DFT results

elementary step CH3NC(CH3)NC* → CH3CNCH3* + CN* on NiAl(110) with mixed Al/Ni termination
functional: harmonic transition-state theory on r2SCAN+rVV10//rev-vdW-DF2
remark: the same calculation in rev-vdW-DF2 missed its lab check on barriers
log10 of the forward rate constant in s⁻¹ (200 °C): 6.6
log10 of the forward rate constant in s⁻¹ (300 °C): 7.6
log10 of the forward rate constant in s⁻¹ (400 °C): 8.3
log10 of the backward rate constant in s⁻¹ (300 °C, per site at unit coverages): 5.2

the reaction AlH(acac)* → Al(acac)* + H* on Mo(110), acac: acetylacetonate
functional: harmonic transition-state theory on rev-vdW-DF2
remark: this method missed its lab check on barriers; no saddle, as the path falls straight to the products
log10 of the forward rate constant in s⁻¹ (200 °C): 11.7
log10 of the forward rate constant in s⁻¹ (300 °C): 11.9
log10 of the forward rate constant in s⁻¹ (400 °C): 12.0
log10 of the backward rate constant in s⁻¹ (300 °C, per site at unit coverages): 9.3

cyclo[CCH(O)CH2CH2CCHCH2CH2](ads) + O(ads) → cyclo[CCH(O)CH2CH2CCHCH2CH](ads) + OH(ads) on Ir(111)
functional: harmonic transition-state theory on rev-vdW-DF2
remark: this method missed its lab check on barriers
log10 of the forward rate constant in s⁻¹ (200 °C, per site at unit coverages): 4.3
log10 of the forward rate constant in s⁻¹ (300 °C, per site at unit coverages): 5.9
log10 of the forward rate constant in s⁻¹ (400 °C, per site at unit coverages): 7.0
log10 of the backward rate constant in s⁻¹ (300 °C, per site at unit coverages): 2.6

dissociation of adsorbed W(C2H5)F2 into adsorbed W(C2H5)F and F on W(110)
functional: harmonic transition-state theory on RPBE//rev-vdW-DF2
log10 of the forward rate constant in s⁻¹ (200 °C): 10.8
log10 of the forward rate constant in s⁻¹ (300 °C): 11.3
log10 of the forward rate constant in s⁻¹ (400 °C): 11.6
log10 of the backward rate constant in s⁻¹ (300 °C, per site at unit coverages): 9.7